Calculated properties

When tetragonal ZnAl2GeN4 (space group I-4) (temperature: 600, bands: hse06, doping: 21) is calculated with Boltzmann transport with scattering in proportion to the density of states (r²SCAN's bands fitted to HSE06's, with spin-orbit coupling), the Seebeck coefficient α with DOS-proportional scattering at a p-type doping level of 10²¹ cm⁻³ and 600 K is 158 μV/K.